crystal, symmetry, case, functional, remark, result
reaction Ni(CH2CHCH2)2* → Ni(CH2CHCH2)(CH2CCH2)* + H* on Ni-terminated δ-Ni2Si(100) (axes b < a < c) precovered with 4.8 I per nm², -, cell cross-section 1.05 nm^2, harmonic transition-state theory on RPBE//rev-vdW-DF2, "the barrier may be too high, as the path starts above the reactants' lowest state; the layer rearranges into a higher form than its reference, and a lower one may exist; may be too fast, as any rise to the separated fragments isn't counted", "log10(reaction probability per collision from the gas) at 300 °C, site blocking by the layer ignored -33.6"
clean α-Al2O3(0001) surface, -, "etch step CH3Cl(g) → CH3 (on 1 O) + Cl (on 1 Al), with the surface's O-Al and O-Al formed (CH3Cl breaking its C-Cl bond), 1.37 nm^2 surface supercell", rev-vdW-DF2//r²SCAN+rVV10, not checked against measurements, ΔE_ads before reaction (negative if bound) -0.84 eV; E(product) − E(separated reactants) -1.67 eV
cubic zirconium carbide, "Fm-3m, #225", Ta on the Zr site (Ta_Zr), r²SCAN, not checked against measurements, "defect formation energy of dissolved Ta, chemical potentials fixed by bulk Ta and bulk Zr 0.23 eV"
baddeleyite-type hafnium oxide, -, "vacancy on the O sublattice paired with Sc on the Hf site (V_O–Sc_Hf), charge 0, spin 1/2, on the O site with 3 Hf at a mean 2.08 Å, about C1 symmetry, nucleus: Hf with 7 O at 2.05 to 2.25 Å, 3.38 Å from the atom with the most spin", HSE, -, atomic spin population (Voronoi partitioning) 0.005 electrons; d contribution to the site's PAW-sphere spin magnetisation 0.005 electrons
substitutional Cu on the Al site at the Al3Sc(111)/Ru(0001) coincidence interface, -, "solute coverage 1 atom per 0.87 nm², 3:13 coincidence cell, 16.1° rotation, Ru strained 2.7% and 2.7%", r²SCAN, "not checked against measurements; an idealized interface, with no sites tried inside the Ru", "ΔE_seg for the lowest-energy segregation site, bulk Al3Sc substitutional reference (negative = attractive) 0.14 eV"
amorphous indium-gallium oxide (1:1 In:Ga), -, "Ga atom (bonded to 4 O at 1.79 to 1.89 Å), no defects, quench #8", r²SCAN, such values missed their lab check; a learned potential made the glass, ⁷¹Ga quadrupole coupling constant (C_Q) -17.7 MHz; η (EFG) 0.82
decomposition step of surface-bound cyclic C(CHCH2)CHCHCHCH to cyclic C(CHCH)CHCHCHCH plus adsorbed H on Rh(100), -, -, RPBE//rev-vdW-DF2, -, activation barrier relative to the adsorbed reactant 0.63 eV
"decomposition CCCHC(C)O* → CHCC* + CCO* on CuAl(001) in its η2 phase (Al/Cu-terminated, axes b < c < a)", -, -, RPBE//rev-vdW-DF2, not checked against measurements; the surface itself rearranges, ΔE_r (each adsorbed species calculated separately) 0.56 eV